Computed values

According to DFT (r2SCAN), dissolved Pd in NbAl3 in I4/mmm (rich limits set by the pure elements or spontaneous vacancies, ignoring other compounds) (remark: this method missed its lab check) has a Q (V_Al mechanism, equilibrium, Nb-rich, from the most stable site) of 3.96 eV and a Q (V_Al mechanism, equilibrium, Al-rich, from the most stable site) of 5.72 eV. At the rev-vdW-DF2 level, an ordered monolayer of the carboxylic acid C12H25NO2 (R-COOH → RCOO* + ½ H2, R = 11-aminoundecyl) on clean W(110) (surface density 4.72 molecules per nm², 1 in each cell) (remark: this kind of calculation missed its lab check; such changes were mostly too negative; a carboxylate has bent over, and binds through its carbon too) shows a work function change upon coating of -1.96 eV. At the DFT (r2SCAN) level, Co diffusion along the (11-23)[1-100] symmetric tilt grain boundary in hcp Ru (remark: this method missed its lab check) shows an E_a along [1-100], with any defect formation energy included of 1.68 eV. According to r2SCAN on HSE06 geometries, C on Si's site next to Zr on Si's site in α-quartz SiO2 in P3221 (charge -1, spin 1/2, about C1 symmetry, nucleus: Si with 4 O at 1.60 to 1.62 Å, 2.54 Å from the atom with the most spin) (remark: a lower, rearranged state exists) has a net spin within the atom's Voronoi cell of 0.003 electrons. According to PBEsol on rescaled r2SCAN geometries, H trapped at a vacancy of Nb in Nb4N3 in I4/mmm (the lowest of the inequivalent Nb sites, H next to 5 Nb) (remark: not checked against measurements) has a vacancy trapping energy of interstitial hydrogen neglecting zero-point energy (positive when trapping is favorable) of -0.05 eV and a H–vacancy binding energy (relative to interstitial H, positive for attraction, with r2SCAN ZPE correction) of -0.04 eV. At the PBEsol ΔSCF on r2SCAN+rVV10 geometries level, an O atom (in C3H9NOZr; bonded to H and Zr, and to Zr of the surface) of the adsorbed product of the step (O)2Zr(NEtMe)2* + H2O → (O)2Zr(NEtMe)(OH)* + HNEtMe (earlier: Zr(NEtMe)4 binds at O-H and loses NEtMe as HNEtMe, then the grafted group loses NEtMe as HNEtMe to another O-H) on hydroxylated m-ZrO2(-111) slab with 4.5 bridge-bonded OH per nm² of surface (surface coverage 0.75 nm⁻²) (remark: not checked against measurements; the product may have lower forms) shows an O 1s chemical shift referenced to the oxygen atom bonded to 2 H in the free H2O molecule of -3.91 eV. At the r2SCAN+rVV10 level, the reaction Si2H5* + H* → SiH2* + SiH4(g) (elimination from an adsorbed fragment; the group's SiH3 leaves with the other site's H) at two bonded surface atoms (Ge-Si2H5 and Ge-H) on H-covered Ge(110) surface, apart from the reacting sites (periodic surface cell, 1.36 nm²) (remark: not checked against measurements; other bonds change too) shows a reaction energy including product desorption of 1.67 eV, a reaction energy, final state = products on the surface before desorption of 1.48 eV and a ΔE_des of the gaseous product of 0.19 eV. According to HSE06 + one-dimensional multiphonon theory, Ni on the Si site (Ni_Si) in sinoite (Si2N2O) (N↑ − N↓ equivalent to 4 μB at q = 0 and 3 μB at q = -1) (remark: the spin is unsure; from an extrapolated curve; near or past the s-wave limit, so it only shows fast capture; such values missed their lab check badly, and real capture can be far faster) has a hole-capture cross section of the -1 charge state at room temperature, direct multiphonon process of 4.1e-14 cm², a hole-capture cross section of the -1 charge state at 150 K, direct multiphonon process of 7.6e-14 cm², a hole-capture cross section of the -1 charge state at 450 K, direct multiphonon process of 3.1e-14 cm², a C_p (300 K, direct multiphonon capture, defect charge q = -1 before capture) of 3.2e-07 cm³/s and an activation energy of the hole capture cross section near 300 K for charge state -1 of -0.02 eV. According to hybrid DFT (HSE06), an O vacancy near the Al2O3/In-terminated InP(001) interface (5.8 Å into the amorphous Al2O3 from interface 1, the upper cation-terminated (001) face of InP against Al2O3, at a site bonded to 3 Al, Fermi level at the VBM of InP, against O2 molecules) (remark: one site in one model; a nearby site is lower; a lower state of another sort isn't counted; not converged with the cell's size; a lower structure may be missing; not checked against measurements) has an E_form(q = +2) of 2.11 eV. According to DFT (r2SCAN), Er on the Al site (Er_Al) in cubic ordered Ga0.75Al0.25P in P-43m, No. 215 (chemically ordered alloy) has a Bader charge on Er for defect charge state q = 0 of 1.74 e. At the DFT (r2SCAN) level, an O atom (of a hydroxyl; neighbours Zn at 1.93 Å (which has 4 O), Zn at 2.08 Å (5 O), Zn at 2.14 Å (5 O); H at 0.976 Å; 0.98 Å from the defect) at interstitial H (charge -1; as a hydroxyl; nearest metals Zn at 2.3 Å, Zn at 2.4 Å, Zn at 2.5 Å, Zn at 2.6 Å and In at 2.8 Å) in amorphous multicomponent oxide with In, Ga and Zn cations in a mole ratio of 2:1:3 (remark: not checked against measurements; a learned potential made the glass; metals trap two of the electrons, and in HSE06 such forms are almost never as stable as charge +1; includes a lasting rearrangement of the glass; without the cell's charged background, about 0.2 eV higher per unit of positive charge; with the core hole its sign may differ) shows an initial-state contribution to the O 1s binding energy shift from the average over O atoms in the defect-free film of 0.36 eV and an initial-state contribution to the O 1s binding energy shift, referenced to the same atom with no defect present of 0.22 eV. According to binary-encounter-Bethe (BEB) theory on G0W0 levels//ωB97X-D3(BJ), gaseous AlH2Et (name: ethyldihydridoaluminium) (remark: not checked against measurements) has a total cross section for ionization by electron impact at 12 eV of 0.392 Å², a total cross section for ionization by electron impact at 15 eV of 1.67 Å², a total cross section for ionization by electron impact at 20 eV of 4.34 Å², a total cross section for ionization by electron impact at 30 eV of 7.77 Å², a total cross section for ionization by electron impact at 50 eV of 10.1 Å² and a total cross section for ionization by electron impact at 70 eV of 10.3 Å². At the DD-r2SCAN level, W on Hf's site next to a vacancy of Hf in monoclinic HfO2 in P21/c (net spin 0 μB at charge 0 and 1 μB at charge -1) (remark: one charge is never the lowest (negative U); the host also self-traps holes; such values missed their lab check) shows an E_abs for hole photoemission to the valence band from q = 0 (vertical) of 5.00 eV. According to DFT (r2SCAN), a complex of Mg on the Si site and B on the C site (Mg_Si–B_C) in 4H-SiC (Si at the h site, C at the k site, total moment 2 μB for q = +1 and 1 μB for q = 0, metastable geometry for q = +1) (remark: one charge is never the lowest (negative U); such values missed their lab check) has a FWHM at 0 K of the luminescence from electron capture by a centre of charge +1 of 0.31 eV. According to DFT (r2SCAN), an O atom (bonded to 2 Ga and 1 Zn; to 1 Ga and 2 Zn without the defect; 2.57 Å from the defect) at an O vacancy (charge +2; the missing O was bonded to 3 Ga; nearest metals Ga at 1.9 Å, Ga at 2.6 Å, Ga at 2.8 Å, Ga at 3.0 Å and Ga at 3.0 Å) in amorphous Ga-Zn-O with Ga:Zn = 5:1 (remark: not checked against measurements; a learned potential made the glass; includes a lasting rearrangement of the glass; without the cell's charged background, about 0.2 eV higher per unit of positive charge; with the core hole its sign may differ) has an initial-state contribution to the O 1s binding energy shift from the average over O atoms in the defect-free film of 0.18 eV and an initial-state contribution to the O 1s binding energy shift, referenced to the same atom with no defect present of 0.76 eV. At the rev-vdW-DF2 level, a single Ni adatom on bare MgO(100) (remark: the same calculation in r2SCAN+rVV10 missed its lab check on metal adatoms; the program warned about an electronic state) shows an adatom binding energy relative to the free atom (negative = bound) of -1.804 eV.